According to r2SCAN+rVV10, B3-type AlN with cation-site occupancies of 16.7% Zn and 8.33% V (fully relaxed Al36Zn8V4N48 supercell, one special quasi-random structure) has a V per cation of 21.42 Å³.
At the CCSD(T)//PBE0-D3(BJ) level, the gas-phase reaction BH2Ph → BH + C6H6 (remark: not checked against measurements) shows an enthalpy of reaction at 298 K of 360.9 kJ/mol.
According to r²SCAN, a Ga atom (bonded to 4 O; 3.64 Å from the defect) at interstitial H (charge +1; as a hydroxyl; nearest metals In at 2.7 Å, Ga at 2.9 Å, In at 2.9 Å, Ga at 3.2 Å and Ga at 3.3 Å) in a-In–Ga–Zn–O with cation ratio In:Ga:Zn = 1:2:1 (remark: such values missed their lab check; a learned potential made the glass; includes a lasting rearrangement of the glass) has a C_Q (e²qQ/h) of ⁷¹Ga of -20.5 MHz and an EFG asymmetry parameter η of 0.45.
At the ωB97M(2) with measured sublimation enthalpies and rev-vdW-DF2's formation energy of the solid level, the reaction Ta(CH3)3Cl2(g) + 2 SiH3N(CH3)2(g) → TaSi2(s) + 2 CH3NCH2(g) + 3/2 H2(g) + 3 CH4(g) + 2 HCl(g) (remark: the same calculation in ωB97M-V missed its lab check) shows a reaction enthalpy ΔH at T = 298 K of 0.26 eV.
At the r2SCAN + Landauer transport level, the CSL Σ=3 asymmetric tilt boundary in fcc Cu, with (55-1) of one grain facing (117) of the other and a common [1-10] tilt axis (remark: this method missed its lab check) shows an areal resistance of 0.105 fΩ m², a 1 − T̄ for electrons incident from the (55-1) grain (T̄ = mean transmission probability) of 12.4 %, a 1 − T̄ for electrons incident from the (117) grain (T̄ = mean transmission probability) of 9.11 % and a ballistic Landauer conductance per unit area of 1.022 ×10¹⁵ S/m².
According to harmonic transition-state theory on optB88-vdW//rev-vdW-DF2, the reaction Ru(PhEt)(chd)* → Ru(cyclo[CH2CHCHCHCHCH])(PhEt)* + H* on Ru(0001) precovered with 7.5 O per nm² (1.59 nm² cell, PhEt: ethylbenzene, chd: 1,3-cyclohexadiene) (remark: the same calculation in rev-vdW-DF2 missed its lab check on clean surfaces' barriers; may be too fast, as any rise to the separated fragments isn't counted) has a log10 of the forward rate coefficient in s⁻¹ at 200 °C of 11.5, a log10 of the forward rate coefficient in s⁻¹ at 300 °C of 11.8 and a log10 of the forward rate coefficient in s⁻¹ at 400 °C of 12.1.
At the r²SCAN level, Fe on Ga's site at the As core of the 30° Shockley partial in GaAs (space group F-43m) (Burgers vector 1/6⟨112⟩, line along ⟨110⟩, glide plane (111), core structure: glide set, with its core atoms paired along the line, one defect per 16.0 Å of line) shows a shortest interatomic distance to Fe at the core in charge state -1 of 2.45 Å, a Löwdin charge on Fe at the dislocation core in charge state -1 of 0.97 e, a Hirshfeld magnetic moment of Fe at the dislocation core in charge state -1 of 3.37 Bohr magnetons, a distance of the lowest-energy site from the dislocation core centre, charge state -1 of 2.2 Å and a Voronoi excess volume, before segregation, of its most favourable core site at charge -1 of 8.0 %.
At the ωB97M-V/SMD//B3LYP-D4 with no outer waters level, aqueous [ZrCl2(OH)3(H2O)]⁻ (octahedral, singlet) shows a highest occupied MO energy of -9.620 eV, an E_LUMO (possibly a diffuse state) of 0.613 eV, a continuum solvation free energy ΔG_solv of -295.8 kJ/mol and a molecular dipole moment referenced to the center of mass of 7.35 D.
At the harmonic transition-state theory on rev-vdW-DF2 level, the reaction of adsorbed cyclo[CCCHCHCHCH] with adsorbed O to adsorbed cyclo[CCCCHCHCH] and OH on Ir(111) (remark: this method missed its lab check on barriers) shows a log10 of the site-normalized forward rate constant in s⁻¹ at unit coverages, 200 °C of -2.9, a log10 of the site-normalized forward rate constant in s⁻¹ at unit coverages, 300 °C of -0.2, a log10 of the site-normalized forward rate constant in s⁻¹ at unit coverages, 400 °C of 1.8 and a log10 kb (s⁻¹ per site, unit coverages) at 300 °C of 7.4.
At the HSE06-D3(BJ)//r2SCAN+rVV10 level, the reaction Cl* + H* → HCl(g) (recombinative desorption) at neighbouring atoms of two dimers in one row (Si-Cl and Si-H) on otherwise uncovered Si(001)-2×1 surface, one Ge atom buried just below the reacting site (2.36 nm² surface cell) (remark: not checked against measurements) shows an energy of reaction to the separated products of 2.68 eV.
According to HSE06 ΔSCF on r2SCAN geometries, a Zn atom (with a share of the trapped electrons; neighbours O at 1.98, 1.99 and 2.06 Å; nearest metal Zn at 2.51 Å; 1.91 Å from the defect) at an O vacancy (charge 0; the missing O was bonded to 4 Zn; nearest metals Zn at 1.5 Å, Zn at 1.9 Å, Zn at 2.2 Å, Zn at 2.3 Å and Zn at 3.3 Å) in amorphous indium zinc oxide with an atomic In:Zn ratio of 1:3 (remark: not checked against measurements; a learned potential made the glass; includes a lasting rearrangement of the glass) has a Zn 2p binding energy relative to the average for zinc in the defect-free film of -0.15 eV.
At the r2SCAN + dilute-defect thermodynamics level, titanium monosilicide (space group Pnma, #62) (Ti-rich by 0.2 at.%) (remark: this method missed its lab check on diffusion in compounds; a lower path may exist; uses lower magnetic states in which it wasn't relaxed) shows a Q_eff ∥ c (300 °C, Ti antisite-vacancy pair, formation + migration) of 3.09 eV.
According to r²SCAN, interstitial B at the Σ7 (321)[-111] symmetric tilt grain boundary in bcc W (one B atom per 0.38 nm² of GB area, tension normal to the GB at 0 K, lateral lattice parameters fixed, 60-site bicrystal, minimum width 5.5 Å, GB spacing 13 Å, strain relative to the length of the clean bicrystal) has a distance between the B-W neighbours that the load stretches most (at 0% strain) of 2.58 Å and a distance from the center of the largest void to the nearest nucleus at 0% strain of 2.2 Å.
According to r2SCAN+rVV10, the reaction Zn* + F* + Al(CH3)3(g) → Zn(CH3)* + AlF(CH3)2(g) at the added Zn atom (originally bonded to 5 F) on (110) ZnF2 with one additional ZnF2 unit (1.65 nm² surface cell) (remark: not checked against measurements) has a ΔE of ligand uptake of -0.75 eV.
According to r2SCAN+rVV10, the reaction N-H* + HfCl4 → N-HfCl3* + HCl at a full inhibitor layer of 2,2,6,6-tetramethyl-3,5-heptanedione (enol) (bound by Hthd + NH2* → C11H19O2* + NH3; 1.7 per nm²) on amorphous Si3N4 film surface with NH2 and NH site densities of 4.3 and 4.3 nm⁻², respectively (1.16 nm² supercell) (remark: not checked against measurements; its edge-sharing tetrahedra may be unusually reactive; one patch of a glass that a learned potential made; the slab has a lower form) has an energy of the separated products relative to the separated reactants of 1.10 eV.
According to DD-PBE0 on HSE06 geometries, iron on the titanium site in anatase titanium dioxide (space group I4_1/amd, #141) (charge +1, spin 3/2, about D2d symmetry, nucleus: Ti with 6 O at 1.88 to 2.01 Å, 3.04 Å from the atom with the most spin, mean of 4 alike) (remark: a lower, rearranged state exists) has a spin density integrated over the atom's Voronoi cell of 0.004 electrons.